r2SCAN+rVV10 run on NaLaIn2Cl6 in R3 finished: sodium electric field gradient (V_zz) = 0.31 ×10²¹ V/m², quadrupole asymmetry parameter for sodium = 0.00, size of the Na NMR quadrupolar coupling C_Q = 0.784 MHz, highest nuclear quadrupole resonance frequency of sodium = 0.392 MHz, lanthanum electric field gradient (V_zz) = 4.56 ×10²¹ V/m², quadrupole asymmetry parameter for lanthanum = 0.00
DFT (r2SCAN) run on MgPd3As in C2/m finished: heat of formation = -0.54 eV atom⁻¹
DFT (r2SCAN) run on LaCu6Al6 in Immm finished: NN Cu–Cu separation = 2.51 Å, nearest-neighbour bond length d(Cu–Al) = 2.53 Å, NN Al–Al separation = 2.62 Å, nearest-neighbour bond length d(La–Al) = 3.03 Å
DFT (r2SCAN) run on Y6In2Al in P-62m finished: average Bader volume of Y = 21.6 Å³, average Bader volume of In = 44.8 Å³, average Bader volume of Al = 41.2 Å³